Simulation summary

compound; symmetry; theory; result; observed
Bi6 Mo1 O18 Ti3; P1; r2SCAN shifted to the HSE06 gap; "long-wavelength index of refraction 2.42; ε_∞ 5.85; refractive index at a wavelength of 589 nm 2.52; optical anisotropy Δn in the long-wavelength limit 0.073; optical birefringence at 589 nm 0.090; V-number 18"; -
Zn3O(SO4)2; Cmcm; r2SCAN shifted to the HSE06 gap; "long-wavelength index of refraction 1.65; ε_∞ 2.72; refractive index at a wavelength of 589 nm 1.66; optical anisotropy Δn in the long-wavelength limit 0.003; optical birefringence at 589 nm 0.003; V-number 70"; -
K2 O4 Rb2 Rh1; C2/m; r2SCAN shifted to the HSE06 gap; "long-wavelength index of refraction 1.92; ε_∞ 3.69; refractive index at a wavelength of 589 nm 2.05; optical anisotropy Δn in the long-wavelength limit 0.395; optical birefringence at 589 nm 0.539; direct absorption edge (α = 1 μm⁻¹) 2.60 eV"; -
As1 Ca1 F1 Mg1 O4; C2/c; r2SCAN shifted to the HSE06 gap; "long-wavelength index of refraction 1.67; ε_∞ 2.78; refractive index at a wavelength of 589 nm 1.68; optical anisotropy Δn in the long-wavelength limit 0.032; optical birefringence at 589 nm 0.034; V-number 63"; refractive index 1.66 (tilasite, single crystal, at 589 nm, single listed index)
Li2NpF8; I4/mmm; r2SCAN shifted to the HSE06 gap; "long-wavelength index of refraction 1.69; ε_∞ 2.87; refractive index at a wavelength of 589 nm 1.73; optical anisotropy Δn in the long-wavelength limit 0.065; optical birefringence at 589 nm 0.075; V-number 25"; -
4H-BaMnO2; -; r2SCAN+U shifted to the HSE06 gap; "long-wavelength index of refraction 2.04; ε_∞ 4.18; refractive index at a wavelength of 589 nm 2.14; optical anisotropy Δn in the long-wavelength limit 0.052; optical birefringence at 589 nm 0.080; direct absorption edge (α = 1 μm⁻¹) 2.87 eV"; -
K4 Np3 O12 Y1; Im-3m; r2SCAN shifted to the HSE06 gap; "long-wavelength index of refraction 2.03; ε_∞ 4.13; refractive index at a wavelength of 589 nm 2.12; direct absorption edge (α = 1 μm⁻¹) 2.85 eV; calculated absorption onset relative to the band gap 0.16 eV; direct absorption edge (α = 10 μm⁻¹) 3.03 eV"; -
Ir1 Li1 O6 Sr3; C2/c; r2SCAN shifted to the HSE06 gap; "long-wavelength index of refraction 2.32; ε_∞ 5.38; refractive index at a wavelength of 589 nm 2.44; optical anisotropy Δn in the long-wavelength limit 0.102; optical birefringence at 589 nm 1.884; direct absorption edge (α = 1 μm⁻¹) 1.60 eV"; -
Ga1 N4 Ta1 Zn2; Pmn21; r2SCAN shifted to the HSE06 gap; "long-wavelength index of refraction 2.38; ε_∞ 5.64; refractive index at a wavelength of 589 nm 2.45; optical anisotropy Δn in the long-wavelength limit 0.050; optical birefringence at 589 nm 0.059; V-number 25"; -
As1 Bi1 O3; P21/m; r2SCAN shifted to the HSE06 gap + SOC; "long-wavelength index of refraction 2.23; ε_∞ 4.97; refractive index at a wavelength of 589 nm 2.34; optical anisotropy Δn in the long-wavelength limit 0.130; optical birefringence at 589 nm 0.165; direct absorption edge (α = 1 μm⁻¹) 3.41 eV"; -
Co5(HPO4)2(PO4)2·4H2O; C2/c; r2SCAN+U shifted to the HSE06 gap; "long-wavelength index of refraction 1.68; ε_∞ 2.81; refractive index at a wavelength of 589 nm 1.69; optical anisotropy Δn in the long-wavelength limit 0.006; optical birefringence at 589 nm 0.006; V-number 62"; -
OsBr2F2; Cmmm; r2SCAN+rVV10 shifted to the HSE06 gap; "long-wavelength index of refraction 2.23; ε_∞ 4.96; refractive index at a wavelength of 589 nm 2.39; optical anisotropy Δn in the long-wavelength limit 0.523; optical birefringence at 589 nm 0.642; direct absorption edge (α = 1 μm⁻¹) 2.50 eV"; -
F3 K1 Mn1 O3 P1; P21/c; r2SCAN+U shifted to the HSE06 gap; "long-wavelength index of refraction 1.60; ε_∞ 2.55; refractive index at a wavelength of 589 nm 1.62; optical anisotropy Δn in the long-wavelength limit 0.077; optical birefringence at 589 nm 0.095; V-number 27"; -
LiAgUCl6; P-31c; r2SCAN+U shifted to the HSE06 gap; "long-wavelength index of refraction 1.84; ε_∞ 3.39; refractive index at a wavelength of 589 nm 1.88; optical anisotropy Δn in the long-wavelength limit 0.018; optical birefringence at 589 nm 0.019; V-number 25"; -
In1 Mo2 O8 Sc1; P-3m1; r2SCAN+U shifted to the HSE06 gap; "long-wavelength index of refraction 2.00; ε_∞ 3.99; refractive index at a wavelength of 589 nm 2.07; optical anisotropy Δn in the long-wavelength limit 0.017; optical birefringence at 589 nm 0.007; V-number 20"; -
Ga2 S1 Te2; Cc; r2SCAN+rVV10 shifted to the HSE06 gap; "long-wavelength index of refraction 3.04; ε_∞ 9.23; refractive index at a wavelength of 589 nm 3.33; optical anisotropy Δn in the long-wavelength limit 0.213; optical birefringence at 589 nm 0.512; direct absorption edge (α = 1 μm⁻¹) 1.20 eV"; -
C17H17ClIN3O; Cc; r2SCAN+rVV10 shifted to the HSE06 gap; "long-wavelength index of refraction 1.75; ε_∞ 3.07; refractive index at a wavelength of 589 nm 1.79; optical anisotropy Δn in the long-wavelength limit 0.143; optical birefringence at 589 nm 0.157; V-number 23"; -
B1 TlCl; -; r2SCAN+rVV10 shifted to the HSE06 gap; "long-wavelength index of refraction 2.09; ε_∞ 4.37; refractive index at a wavelength of 589 nm 2.19; V-number 14; direct absorption edge (α = 1 μm⁻¹) 3.04 eV; calculated absorption onset relative to the band gap 0.02 eV"; TlCl (Pm-3m): refractive index 2.247 (at 589 nm, 298 K), electronic permittivity 5 (square of refractive index, labelled sodium D line)
Ag3 Ce2 K1 S6; C2/m; r2SCAN+rVV10 shifted to the HSE06 gap; "long-wavelength index of refraction 2.85; ε_∞ 8.14; refractive index at a wavelength of 589 nm 2.89; optical anisotropy Δn in the long-wavelength limit 0.456; optical birefringence at 589 nm 0.945; direct absorption edge (α = 1 μm⁻¹) 1.55 eV"; -
F5 La1 Mn1; C2/c; r2SCAN+U shifted to the HSE06 gap; "long-wavelength index of refraction 1.47; ε_∞ 2.17; refractive index at a wavelength of 589 nm 1.48; optical anisotropy Δn in the long-wavelength limit 0.021; optical birefringence at 589 nm 0.022; V-number 70"; -
F1 O1 Sb1; P21/m; r2SCAN+rVV10 shifted to the HSE06 gap; "long-wavelength index of refraction 1.93; ε_∞ 3.74; refractive index at a wavelength of 589 nm 1.99; optical anisotropy Δn in the long-wavelength limit 0.233; optical birefringence at 589 nm 0.261; V-number 24"; -
Sr3HfGe2O9; P-3m1; r2SCAN shifted to the HSE06 gap; "long-wavelength index of refraction 1.94; ε_∞ 3.78; refractive index at a wavelength of 589 nm 1.97; optical anisotropy Δn in the long-wavelength limit 0.002; optical birefringence at 589 nm 0.001; V-number 46"; -
Cr1 Hf1 O6 Ta1; P42nm; r2SCAN+U shifted to the HSE06 gap; "long-wavelength index of refraction 2.13; ε_∞ 4.53; refractive index at a wavelength of 589 nm 2.18; optical anisotropy Δn in the long-wavelength limit 0.113; optical birefringence at 589 nm 0.119; V-number 32"; -
RhOF; Pmmn; r2SCAN+rVV10 shifted to the HSE06 gap; "long-wavelength index of refraction 2.74; ε_∞ 7.53; refractive index at a wavelength of 589 nm 3.99; optical anisotropy Δn in the long-wavelength limit 1.381; optical birefringence at 589 nm 3.848; direct absorption edge (α = 1 μm⁻¹) 2.11 eV"; -